We ran GGA-PBEsol on N_O (site 4 of 4) in ordered Sn₀.₇₅Ge₀.₂₅O₂ (#47) (1 in every 16 substituted) and found that its total spin magnetic moment of the cell is 1 Bohr magnetons and its largest atomic spin magnetic moment is 0.557 Bohr magnetons.
We ran r²SCAN on Al₂CTe(112̄0) (#160) (film thickness 9.1 Å) and found that its calculated bandgap energy is 0.72 eV.